clean copper (111) surface, reaction Ta(NMe2)5 → Ta(NMe2)4* + NMe2* (Ta(NMe2)5 = pentakis(dimethylamido)tantalum) at a full inhibitor layer of acetylacetone (enol) (bound by Hacac → C5H7O2* + ½ H2; 2.7 per nm²), less one molecule per cell,, supercell area of 1.48 nm²; r²SCAN+rVV10 (remark: an unconfirmed saddle; the inhibitors move aside, over an unknown barrier); transition-state Ta–N distance (reacting atoms) 3.01 Å; transition-state Ta–Cu distance (reacting atoms) 3.06 Å; transition-state N–Cu distance (reacting atoms) 2.00 Å